DFT results

monoclinic K₂Na₂H₄SeS₃ (Cm) by PBE0+D3(BJ) (remark: doubtful: it includes the strain energy of another functional's geometry) → energy of mixing from KNaH2S2 and KNaH2Se2 in the Pm structure -1.134 meV/atom
tetragonal Na₄SeS (P4/mmm) by DFT (PBE) (remark: doubtful: the cell isn't fully relaxed) → volume 25.6 Å³ per atom
orthorhombic Sb₂Se₃ (Pnma) by PET-MAD-S 1.6+D3(BJ) (machine-learned potential) → formation energy -0.29 eV per atom; vs measured: formation enthalpy = -127.7 kJ/mol (298 K)
CoWP (Pnma), (001) surface, 13.4 Å film by DFT (PBEsol) → mean distance to the nearest neighbour 2.241 Å, distance between the film's outermost nuclei 12.10 Å, shortest distance between two atoms 2.145 Å